According to r2SCAN+rVV10 shifted to the HSE06 gap, trigonal CaTc2O8 in P-3m1 has a refractive index at 589 nm (E ⊥ c) of 2.10 and an index of refraction along c at a wavelength of 589 nm of 2.11.